First-principles data

compound; symmetry; case; theory; remark; result
Rh4IrPt7; P-3m1, No. 164; 193Ir nuclear gamma resonance (NGR) spectrum; DFT-r2SCAN; -; QS(Ir) 0.20 mm/s
InPSeS3; P1, No. 1; -; r2SCAN+rVV10; -; "one-dimensional rms displacement of In atoms at 298 K 0.117 Å; one-dimensional rms displacement of P atoms at 298 K 0.103 Å; one-dimensional rms displacement of Se atoms at 298 K 0.124 Å; one-dimensional rms displacement of S atoms at 298 K 0.125 Å"
BiGaTeO6; P312; Mg on Ga's site, in the growth that favours it most; r2SCAN with HSE06 band edges; -; defect formation energy with EF halfway between the VBM and CBM -0.16 eV
Sc2WO6; P42/mnm, No. 136; Nb replacing W, defect formation energy minimized over growth conditions; r2SCAN with HSE06 band edges; further charges may be stable; formation energy at the VBM for charge state -1 2.50 eV